According to DFT-PBEsol, Li<sub>3</sub>Au<sub>3</sub>HF<sub>5</sub> in Cm has an isotropic shear modulus μ (Hill approximation) of 20.02 GPa, an isotropic Young's modulus in the Voigt–Reuss–Hill (VRH) scheme of 54.70 GPa, a maximum zone-centre vibrational frequency of the computational cell of 2230 cm^-1, a Poisson's ratio (Voigt–Reuss–Hill average) of 0.366, a longitudinal wave velocity of the polycrystalline aggregate of 3.375 km/s and a transverse elastic wave velocity in the polycrystal of 1.551 km/s.
At the EAM (force field) level, ZrNiCuAl in P-6m2 shows a V/N of 15.5 Å^3/atom.
At the DFT-HSE06 level, Ti<sub>4</sub>AlSiC<sub>2</sub> in P-6m2 shows a calculated band gap of 0.00 eV.
At the sX-LDA level, InSc3SeTe5 in R3m shows a calculated band gap of 0.56 eV.
According to HSE06+BSE, AgNO<sub>3</sub> in P2<sub>1</sub>2<sub>1</sub>2 has a binding energy of the lowest Q = 0 exciton of 1.454 eV and an energy of the lowest optically active exciton of 2.688 eV.
At the r2SCAN+SOC level, AgCuZnGeTe4 in I-4 shows a D(E) averaged from about 0.2 eV below to about 0.2 eV above E<sub>F</sub> of 0.065 states/eV per atom.
At the DFT-PBEsol level, CoPt2Ni in P2/m shows a lowest q = 0 optical phonon frequency ν<sub>opt</sub> (minus sign if imaginary) of 72.37 cm^-1.
According to DFT-HSE06, Ru2CoAl4 in R-3m (-2% uniaxial strain along [11-20]) has a D(E) averaged from about 0.2 eV below to about 0.2 eV above E<sub>F</sub> of 0.282 states/eV per atom, an E(ε) − E(0) of 3.893 meV per atom and a σ (uniaxial, tension positive) of -4.378 GPa.
At the HSE12s level, GaSb3N3As in P3m1 (remark: doubtful: this method may have relaxed the cell to another structure than the given one) shows a calculated band gap of 0.69 eV.
At the DFT-r2SCAN level, Cr<sub>2</sub>GaB in P6<sub>3</sub>/mmc shows a D(E) averaged from about 0.2 eV below to about 0.2 eV above E<sub>F</sub> of 0.771 states/eV per atom.
At the optB88-vdW level, Ni<sub>3</sub>ZnC in Pm-3m (biaxially strained by +0.8% in the (001) plane) shows a V/N of 10.9 Å^3/atom.
According to DFT-r2SCAN, Mg<sub>5</sub>TiSn<sub>2</sub> in C222 (constrained to the Mg<sub>5</sub>TiAl<sub>2</sub> lattice) has a lowest q = 0 optical phonon frequency ν<sub>opt</sub> (minus sign if imaginary) of 84.30 cm^-1.
According to SevenNet-0 (machine-learned potential), La<sub>2</sub>InSbTe<sub>6</sub> in Cm (remark: doubtful: it includes the strain energy of another functional's geometry) has a heat of formation of -0.87 eV atom⁻¹.
At the HSE06+BSE level, LiAlS2 in I-42d shows a BSE refractive index at 589 nm of 2.229.
According to DFT-PBEsol, Hg<sub>2</sub>SSe in P3m1 has a ρ of 7.854 g/cc, an avg. NN distance r<sub>NN</sub> of 2.573 Å, an a-axis length of 4.243 Å, a lattice constant c of 6.947 Å and a minimum pair distance r<sub>min</sub> around Hg sites of 2.545 Å.
At the vdW-DF2 level, SnGe<sub>3</sub>Si<sub>6</sub> in I-4m2 shows a heat of formation of 0.10 eV atom⁻¹.
At the DFT (LDA) level, Pb<sub>4</sub>SnS<sub>4</sub>Se in R3m shows a V/N of 25.1 Å^3/atom.
According to optPBE-vdW, CuRh3 in I4/mmm has a calculated band gap of 0.00 eV.
At the DFT-HSE06 level, Ta5Ni2 in I4/mmm shows a heat of formation of -0.12 eV atom⁻¹.
At the DFT-r2SCAN level, InAlBP<sub>3</sub> in Cm shows a V/N of 18.6 Å^3/atom.
According to DFT-r2SCAN, Li2YAlSe2S2 in C2 has a heat of formation of -1.59 eV atom⁻¹.
At the DFT-r2SCAN level, Ba2CdIn2O6 in C2/m shows a V/N of 17.6 Å^3/atom.
At the MS1 level, Nb<sub>2</sub>V<sub>3</sub>Fe in R-3m (biaxially strained by +1.5% in the (0001) plane) shows a D(E) averaged from about 0.2 eV below to about 0.2 eV above E<sub>F</sub> of 0.777 states/eV per atom, an E(ε) − E(0) of 4.840 meV per atom and a mean in-plane normal stress in the tension-positive convention of 3.578 GPa.
According to sX-LDA, Cd<sub>4</sub>S<sub>2</sub>TeSe in I-4m2 has a calculated band gap of 0.00 eV.
According to DFT-PBEsol, LuGeS in P4/nmm has a resistivity–mean free path product in the basal plane of 10.66 10⁻¹⁶ Ω m², a bulk resistivity × MFP, c direction of 105.2 10⁻¹⁶ Ω m², a Poisson's ratio (Voigt–Reuss–Hill average) of 0.239, a longitudinal wave velocity of the polycrystalline aggregate of 4.553 km/s, a transverse elastic wave velocity in the polycrystal of 2.667 km/s and an elastic Debye temperature θ<sub>D</sub> of 329.5 K.
At the PET-OMAD-S (machine-learned potential) level, Zr<sub>2</sub>As in I4/mmm (uniaxial ε_[001] = +2%, ε<sub>⊥</sub> = 0) shows a lowest q = 0 optical phonon frequency ν<sub>opt</sub> (minus sign if imaginary) of 95.98 cm^-1.
According to TPSS, Ga3AlSbP3 in Pm (remark: doubtful: it includes the strain energy of another functional's geometry) has a heat of formation of -0.34 eV atom⁻¹.
At the DFT-PBEsol level, GaIn<sub>3</sub>As<sub>4</sub> in P-3m1 (applied [1-100]–[0001] shear of +4.5%) shows an E(ε) − E(0) of 4.626 meV per atom and a τ of 1.148 GPa.
At the DFT-HSE06 level, Sn<sub>2</sub>PtS<sub>3</sub>Se<sub>3</sub> in Cm (biaxially strained by +1% in the (001) plane) shows a calculated band gap of 1.57 eV.
According to DFT-PBEsol, In<sub>4</sub>GaP<sub>5</sub> in I-4 (remark: without LO-TO splitting) has a maximum zone-center phonon frequency (no LO-TO splitting) of 351 cm^-1.
At the PET-MAD-S 1.6 (machine-learned potential) level, KLiHgF<sub>6</sub> in P312 shows a lowest q = 0 optical phonon frequency ν<sub>opt</sub> (minus sign if imaginary) of 88.52 cm^-1.
At the DFT-PBEsol level, Ba<sub>2</sub>Cu<sub>2</sub>HfSeS<sub>4</sub> in C2/m shows a V/N of 22.0 Å^3/atom.